DFT results

Calculations on scheelite-type barium tungstate in I4$_{1}$/a, No. 88 (under +2.4% shear between [110] and [001]) with PET-OMat-S (machine-learned potential) yield a minimum optical phonon frequency ω$_{min}$ at the Γ point (imaginary modes negative) of 57.92 cm-1.
With GGA-PBEsol, we obtain for Au1 Ga6 La1 in P4/mmm, No. 123 (20 GPa) a minimum optical phonon frequency ω$_{min}$ at the Γ point (imaginary modes negative) of 43.88 cm-1.
With HSEsol, we obtain for Mg3Rh2Cu in Cmmm a minimum optical phonon frequency ω$_{min}$ at the Γ point (imaginary modes negative) of 83.73 cm-1.
Calculations on Be1 Hg3 S4 in P-43m, No. 215 with r²SCAN yield a minimum optical phonon frequency ω$_{min}$ at the Γ point (imaginary modes negative) of 24.67 cm-1.
Calculations on hcp silver in P6$_{3}$/mmc, No. 194 (under +6.75% shear between [0001] and [11-20]) with LDA yield a minimum optical phonon frequency ω$_{min}$ at the Γ point (imaginary modes negative) of 64.29 cm-1.
With MACE-MPA-0 (machine-learned potential), we obtain for LuTi2Mn3 in P4/mmm a minimum optical phonon frequency ω$_{min}$ at the Γ point (imaginary modes negative) of 58.95 cm-1.
Calculations on CdZn3O4 in R-3m with GGA-PBEsol yield a minimum optical phonon frequency ω$_{min}$ at the Γ point (imaginary modes negative) of 79.19 cm-1.
With r²SCAN, we obtain for Al1 Co2 Ge2 in P-3m1, No. 164 (+1% isotropic strain within the (0001) plane) a minimum optical phonon frequency ω$_{min}$ at the Γ point (imaginary modes negative) of 146.6 cm-1.
With MACE-MPA-0 (machine-learned potential), we obtain for Al3 In2 N4 Sb1 in Cm, No. 8 (remark: doubtful: it relaxed to a cell whose proportions differ from the given one's by over 8%) a minimum optical phonon frequency ω$_{min}$ at the Γ point (imaginary modes negative) of 54.04 cm-1.
With r²SCAN, we obtain for CuAu-type copper indium sulfide (-1.5% isotropic strain within the (110) plane) a minimum optical phonon frequency ω$_{min}$ at the Γ point (imaginary modes negative) of 62.92 cm-1.
With MACE-MPA-0 (machine-learned potential), we obtain for Cu1 Ga2 In1 La1 in I-4m2, No. 119 a minimum optical phonon frequency ω$_{min}$ at the Γ point (imaginary modes negative) of 31.94 cm-1.
Calculations on Mg5Se3Te2 in Imm2 with PET-OMAD-S (machine-learned potential) yield a minimum optical phonon frequency ω$_{min}$ at the Γ point (imaginary modes negative) of 36.81 cm-1.
Calculations on Cl1 Ga1 S1 in P2$_{1}$/m, No. 11 (with the lattice vectors of AlSCl) with rVV10 yield a minimum optical phonon frequency ω$_{min}$ at the Γ point (imaginary modes negative) of 64.90 cm-1.
Calculations on Cs1 Ge1 I1 O6 in P312, No. 149 with r²SCAN yield a minimum optical phonon frequency ω$_{min}$ at the Γ point (imaginary modes negative) of 53.73 cm-1, an ε$_{∞}$ (isotropic average) of 2.904, a long-wavelength index of refraction (isotropic average) of 1.704 and a birefringence (n$_{e}$ − n$_{o}$) of -0.182.
With r²SCAN, we obtain for Al1 Ta1 Zn2 in P4/mmm, No. 123 a minimum optical phonon frequency ω$_{min}$ at the Γ point (imaginary modes negative) of 147.6 cm-1.
With GGA-PBEsol, we obtain for hexagonal Ni$_{3}$In (-2.4% strain applied along the [1-100] axis) a minimum optical phonon frequency ω$_{min}$ at the Γ point (imaginary modes negative) of 85.86 cm-1.
Calculations on As3 Ga2 In5 P4 in R3m, No. 160 with PET-MAD-S 1.6 (machine-learned potential) yield a minimum optical phonon frequency ω$_{min}$ at the Γ point (imaginary modes negative) of 28.63 cm-1, an isotropic average of the lattice thermal conductivity tensor at 300 K of 18.14 W/mK, a lattice contribution to the thermal conductivity normal to the c axis at 300 K of 19.57 W/mK, a lattice thermal conductivity parallel to c (300 K) of 15.28 W/mK and an isotropic average of the lattice thermal conductivity tensor at 300 K in the absence of isotopic disorder of 18.24 W/mK.
With r²SCAN, we obtain for tetragonal scheelite BiVO4 in I41/a a minimum optical phonon frequency ω$_{min}$ at the Γ point (imaginary modes negative) of 55.45 cm-1, an ε$_{∞}$ (isotropic average) of 6.457, a long-wavelength index of refraction (isotropic average) of 2.541 and a birefringence (n$_{e}$ − n$_{o}$) of -0.200. In experiments on BiVO4 (phase not stated), the refractive index is 2.45 (single crystal, at 670 nm, mean refractive index).
With PET-OMAD-S+D3(BJ) (machine-learned potential), we obtain for Ba1 S1 Se1 in Cmcm, No. 63 a minimum optical phonon frequency ω$_{min}$ at the Γ point (imaginary modes negative) of 14.06 cm-1.
Calculations on AuSn2Sb in R-3m with r²SCAN yield a minimum optical phonon frequency ω$_{min}$ at the Γ point (imaginary modes negative) of 74.35 cm-1.
With r²SCAN, we obtain for AgHg2Ga in R3m a minimum optical phonon frequency ω$_{min}$ at the Γ point (imaginary modes negative) of 29.22 cm-1.
With r²SCAN, we obtain for Al2 Ga1 N3 in P-3m1, No. 164 (12 GPa) a minimum optical phonon frequency ω$_{min}$ at the Γ point (imaginary modes negative) of 194.5 cm-1, an isotropic average of the lattice thermal conductivity tensor at 300 K of 34.48 W/mK, a lattice contribution to the thermal conductivity normal to the c axis at 300 K of 36.37 W/mK, a lattice thermal conductivity parallel to c (300 K) of 30.70 W/mK and an isotropic average of the lattice thermal conductivity tensor at 300 K in the absence of isotopic disorder of 34.84 W/mK.
Calculations on Ga1 In2 N4 Sc1 in I4/mmm, No. 139 (8 GPa) with HSE06 yield a minimum optical phonon frequency ω$_{min}$ at the Γ point (imaginary modes negative) of -94.46 cm-1.
Calculations on Ba3 In4 O9 in R-3, No. 148 with MACE-MPA-0 (machine-learned potential) yield a minimum optical phonon frequency ω$_{min}$ at the Γ point (imaginary modes negative) of -92.40 cm-1.
Calculations on strontium trisulfide in P-42$_{1}$m, No. 113 with GGA-PBEsol yield a minimum optical phonon frequency ω$_{min}$ at the Γ point (imaginary modes negative) of 91.52 cm-1, an ε$_{∞}$ (isotropic average) of 7.115 and a long-wavelength index of refraction (isotropic average) of 2.667.
With BEEF-vdW, we obtain for Ir1 Ta3 in Pm-3n, No. 223 (with the lattice vectors of Mo$_{3}$Ir) a minimum optical phonon frequency ω$_{min}$ at the Γ point (imaginary modes negative) of 108.3 cm-1.
Calculations on CrB-type calcium monosilicide in Cmcm, No. 63 (-1% strain applied along the [100] axis) with SevenNet-0 (machine-learned potential) yield a minimum optical phonon frequency ω$_{min}$ at the Γ point (imaginary modes negative) of 120.0 cm-1.
With PET-OMAD-S (machine-learned potential), we obtain for Cs1 In2 Rb1 Se4 in P-6m2, No. 187 a minimum optical phonon frequency ω$_{min}$ at the Γ point (imaginary modes negative) of 31.71 cm-1.
Calculations on C3 Mo4 V2 in P31m, No. 157 with GGA-PBEsol yield a minimum optical phonon frequency ω$_{min}$ at the Γ point (imaginary modes negative) of 191.8 cm-1, a 300 K lattice-scattering resistivity in the basal plane of 13.48 micro-ohm cm, a phonon-limited resistivity along the c axis at 300 K of 9.090 micro-ohm cm, an electron-phonon interaction constant lambda of 0.318 and an average distance an electron travels between collisions at 300 K of 8.205 nm.
Calculations on Y2AgF8 in C2/m with PET-MAD-S 1.6 (machine-learned potential) yield a minimum optical phonon frequency ω$_{min}$ at the Γ point (imaginary modes negative) of 62.08 cm-1.
Calculations on Au2 O8 Pb5 in I4/mmm, No. 139 with r²SCAN yield a minimum optical phonon frequency ω$_{min}$ at the Γ point (imaginary modes negative) of -32.08 cm-1.
With r²SCAN, we obtain for Ga3In2P4Sb in Imm2 a minimum optical phonon frequency ω$_{min}$ at the Γ point (imaginary modes negative) of 40.26 cm-1.